First-principles data

lone Y adatom on a suspended 1H-MoS2 sheet, one layer thick, with a 21.8° tilt boundary of pentagons and heptagons with Mo-Mo bonds / RPBE on r2SCAN+rVV10 geometries (remark: the same calculation in r2SCAN+rVV10 missed its lab check) / binding energy at the global-minimum site with respect to the free atom, positive if bound: 5.44 eV / ΔETS for atom permeation, referenced to the gas-phase atom: -1.11 eV / relative energy of the deepest site (zero: adatom on pristine sheet): -3.64 eV / energy relative to an adatom on the pristine sheet at the transition state for passing through: 0.68 eV
Al (space group #225), F-N complex (off-center substitutional F at the Al site, interstitial N), 108-atom host supercell, solutes separated by 2.46 Å, 2 host atoms adjacent to both, 3 aluminum atoms around F and 4 around N / r²SCAN (remark: not checked against measurements; may include binding to the vacancy beside F; the interaction reaches far, so further shells and periodic images may matter) / binding energy of the complex (positive if association is favoured): 0.286 eV
one Ga atom on free-standing monolayer 1T-SnS2 with one S vacancy in the upper face / RPBE on r2SCAN+rVV10 geometries (remark: the same calculation in r2SCAN+rVV10 missed its lab check) / binding energy at the global-minimum site with respect to the free atom, positive if bound: 2.74 eV / ΔETS for atom permeation, referenced to the gas-phase atom: -0.60 eV / relative energy of the deepest site (zero: adatom on pristine sheet): -0.89 eV / energy relative to an adatom on the pristine sheet at the transition state for passing through: 1.25 eV
isolated Mo atom on defective free-standing ML InSe (one V_Se, upper face) / r2SCAN+rVV10 (remark: this method missed its lab check) / binding energy at the global-minimum site with respect to the free atom, positive if bound: 4.34 eV / most favourable site energy per Mo atom relative to bulk Mo: 1.65 eV / relative energy of the deepest site (zero: adatom on pristine sheet): -3.46 eV
one Pd atom on free-standing graphene with a divacancy whose 4 rim atoms are replaced by N / RPBE on r2SCAN+rVV10 geometries (remark: the same calculation in r2SCAN+rVV10 missed its lab check) / binding energy at the global-minimum site with respect to the free atom, positive if bound: 4.57 eV / relative energy of the deepest site (zero: adatom on pristine sheet): -3.91 eV
Ir (space group #225), Al on one Ir site paired with O displaced from the center of a second, vacant Ir site, 108-site supercell, pair separation 2.89 Å, lattice-site separation 2.72 Å, 1 common host neighbor, O coordinated by 3 Ir / PBEsol on rescaled r2SCAN geometries (remark: the same calculation in r2SCAN missed its lab check on indium's pairs in Cu and Ag; may include binding to the vacancy beside O) / binding energy of the complex (positive if association is favoured): 0.122 eV
one Mn atom on free-standing pristine monolayer 1H-NbS2 / r2SCAN+rVV10 on rev-vdW-DF2 geometries (remark: this method missed its lab check; noisy, as this method makes the sheet falsely magnetic) / binding energy at the global-minimum site with respect to the free atom, positive if bound: 3.72 eV / ΔETS for atom permeation, referenced to the gas-phase atom: 0.26 eV
Cu (space group Fm-3m), Ag-O pair (Ag on Cu's site and interstitial O), 108-site supercell / RPBE on rescaled r2SCAN geometries (remark: not checked against measurements) / Eb of the most stable configuration found (Eb > 0 for attraction): 0.105 eV
single V adatom on a free-standing pristine 1H-NbS2 monolayer / RPBE on rev-vdW-DF2 geometries (remark: the same calculation in r2SCAN+rVV10 missed its lab check) / binding energy at the global-minimum site with respect to the free atom, positive if bound: 5.07 eV / ΔETS for atom permeation, referenced to the gas-phase atom: -2.42 eV
one Sb atom on free-standing monolayer 1H-MoSe2 with O in place of one Se of the upper face / RPBE on r2SCAN+rVV10 geometries (remark: the same calculation in r2SCAN+rVV10 missed its lab check) / binding energy at the global-minimum site with respect to the free atom, positive if bound: -0.10 eV / ΔETS for atom permeation, referenced to the gas-phase atom: 4.70 eV / relative energy of the deepest site (zero: adatom on pristine sheet): 0.03 eV / energy relative to an adatom on the pristine sheet at the transition state for passing through: 4.63 eV
one In atom on free-standing graphene with a six-atom hole (one ring) whose 6 rim atoms are replaced by N / HSE06+rVV10 on r2SCAN+rVV10 geometries (remark: the same calculation in r2SCAN+rVV10 missed its lab check) / binding energy at the global-minimum site with respect to the free atom, positive if bound: 3.82 eV / ΔETS for atom permeation, referenced to the gas-phase atom: -3.58 eV / relative energy of the deepest site (zero: adatom on pristine sheet): -2.88 eV / energy relative to an adatom on the pristine sheet at the transition state for passing through: -2.64 eV
one Nb atom adsorbed on free-standing monolayer h-BN with a six-atom (one-ring) hole whose 6 rim atoms are each capped by one H / HSE06+rVV10 on r2SCAN+rVV10 geometries (remark: the same calculation in r2SCAN+rVV10 missed its lab check) / binding energy at the global-minimum site with respect to the free atom, positive if bound: 1.27 eV / ΔETS for atom permeation, referenced to the gas-phase atom: -0.68 eV / relative energy of the deepest site (zero: adatom on pristine sheet): -0.35 eV / energy relative to an adatom on the pristine sheet at the transition state for passing through: 0.24 eV
one Ni atom on a free-standing octahedral (1T) HfS2 monolayer missing one S atom from the upper face and a nearest S atom from the lower face / r2SCAN+rVV10 (remark: this method missed its lab check) / binding energy at the global-minimum site with respect to the free atom, positive if bound: 5.32 eV / ΔETS for atom permeation, referenced to the gas-phase atom: -3.82 eV / most favourable site energy per Ni atom relative to bulk Ni: -0.48 eV / energy at the through-sheet saddle point with respect to bulk nickel: 1.03 eV / relative energy of the deepest site (zero: adatom on pristine sheet): -1.10 eV / energy relative to an adatom on the pristine sheet at the transition state for passing through: 0.41 eV
lone Ti atom on a substrate-free pristine 1T-ZrS2 single layer / rev-vdW-DF2 on r2SCAN+rVV10 geometries (remark: the same calculation in r2SCAN+rVV10 missed its lab check; may not be converged) / binding energy at the global-minimum site with respect to the free atom, positive if bound: 5.17 eV / ΔETS for atom permeation, referenced to the gas-phase atom: -2.71 eV
lone Bi atom on a substrate-free pristine 1T-TiS2 single layer / HSE06+rVV10 on r2SCAN+rVV10 geometries (remark: the same calculation in r2SCAN+rVV10 missed its lab check) / binding energy at the global-minimum site with respect to the free atom, positive if bound: 1.05 eV / ΔETS for atom permeation, referenced to the gas-phase atom: 2.48 eV
one Ga atom on a free-standing octahedral (1T) PtS2 monolayer missing one S atom from the upper face and a nearest S atom from the lower face / RPBE on r2SCAN+rVV10 geometries (remark: the same calculation in r2SCAN+rVV10 missed its lab check; the empty opening is metastable) / binding energy at the global-minimum site with respect to the free atom, positive if bound: 2.33 eV / ΔETS for atom permeation, referenced to the gas-phase atom: -1.16 eV / relative energy of the deepest site (zero: adatom on pristine sheet): -1.07 eV / energy relative to an adatom on the pristine sheet at the transition state for passing through: 0.10 eV